Task: estimate the RPBE//rev-vdW-DF2 result for the reaction MoO2(CH3C(O)CC(CH3)O)(acac)* → MoO2(acac)* + CH3C(O)CC(CH3)O* on Mo(110) (acac: acetylacetonate) (remark: close to its periodic image, so may depend on the cell's size; the barrier may be too low, as DFT didn't follow the whole path; the barrier may be far too high, as the path may not begin at the reactant's lowest pose).
Answer: activation barrier from the adsorbed reactant 0.24 eV

Q: What does r2SCAN+rVV10//rev-vdW-DF2 give for the reaction Ru(dmbd)(CO)3* → Ru(dmbd)(CO)2* + CO* on Ru(0001) precovered with 3.8 NH per nm² (1.59 nm² cell, dmbd: 2,3-dimethylbutadiene) (remark: the same calculation in rev-vdW-DF2 missed its lab check on clean surfaces' barriers)?
A: The activation barrier from the adsorbed reactant is 0.29 eV and the energy of the transition state relative to the gas-phase reactant is -3.43 eV.